PW91 gives W2MoSi4Ge2 (space group C2, No. 5) an E_mix (ref. W2MoSi6 and W2MoGe6, both C222) of 32.06 meV/atom.
DFT (LDA) predicts that W2MoSi5Ge (space group C2, No. 5) has an E_mix (ref. W2MoSi6 and W2MoGe6, both C222) of 12.60 meV/atom.